Computed values

At the r2SCAN meta-GGA level, tetragonal Sn4SbTe3 in I4/mmm shows a width of the hyperbolic energy window of 0.00 eV, a chroma √(a*² + b*²) of 3, a lightness index L* of 88, an a* value of 2, a b* (yellowness/blueness) of -2 and a minimum principal-axis plasma energy ħω_p,min of 2.89 eV.